First-principles data

| crystal | symmetry | functional | result |
|---|---|---|---|
| Ba$_{2}$CdH$_{6}$ | I4/mmm | SevenNet-l3i5 (machine-learned potential) | elastic constant C44 26.35 GPa; Poisson's ratio (Hill average) 0.252; longitudinal speed of sound in a polycrystal 3.735 km/s; transverse speed of sound in a polycrystal 2.151 km/s; elastic Debye temperature 287.3 K |
| Mg2N2S | C2/m | PET-OMat-S (machine-learned potential) | formation energy -0.62 eV per atom |